According to DFT-r2SCAN, wurtzite-stannite Cu2CdSiSe4 (+1% uniaxial strain parallel to [100]) (remark: without LO-TO splitting) has a top zone-centre optical mode of 410 cm⁻¹.

According to DFT-r2SCAN, Rb2H2Te (C2/c, #15) ((100) in-plane biaxial strain of +1.6%, no out-of-plane cell relaxation) (remark: without LO-TO splitting) has a top zone-centre optical mode of 4294 cm⁻¹.

According to DFT-PBEsol, Ti2N2O (I4/mmm, #139) (remark: without LO-TO splitting) has a top zone-centre optical mode of 773 cm⁻¹.

At the DFT-HSE06 level, NbVRe2 (Fm-3m, #225) (remark: without LO-TO splitting) shows a top zone-centre optical mode of 275 cm⁻¹.

At the DFT-PBEsol level, CsScS2 (R-3m, #166) (remark: without LO-TO splitting) shows a top zone-centre optical mode of 318 cm⁻¹.

According to DFT-r2SCAN, BeZnGe2As4 (I-4, #82) (remark: without LO-TO splitting) has a top zone-centre optical mode of 508 cm⁻¹.

According to PET-OMat-S (machine-learned potential), Ag2PbS2Te (Imm2, #44) (remark: without LO-TO splitting) has a top zone-centre optical mode of 260 cm⁻¹.

At the DFT-PBEsol level, Nb3HfCN3 (I4mm, #107) (remark: without LO-TO splitting) shows a top zone-centre optical mode of 648 cm⁻¹.

At the SevenNet-l3i5+D3(BJ) (machine-learned potential) level, KSnFI2 (P21/m, #11) (-3% (001) biaxial strain) (remark: without LO-TO splitting) shows a top zone-centre optical mode of 329 cm⁻¹.

At the DFT-PBEsol level, TiNb2C2 (Immm, #71) (remark: without LO-TO splitting) shows a top zone-centre optical mode of 655 cm⁻¹.

At the rVV10 level, Zr2SiPTe2 (P-4m2, #115) (remark: without LO-TO splitting) shows a top zone-centre optical mode of 354 cm⁻¹.

At the MACE-MPA-0+D3(BJ) (machine-learned potential) level, Na2AcLuS4 (P2/m) (on the lattice of Na2AcLuSe4) (remark: without LO-TO splitting) shows a top zone-centre optical mode of 255 cm⁻¹.